formula  space group  case  functional  IP [eV]
Be3Zn3S4Se2  Cm  (010) surface, 16.8 Å film  GGA-PBEsol  6.1
YGaO3 (001) surface  C2/m, No. 12  18.1 Å thick layer  GGA-PBEsol  6.7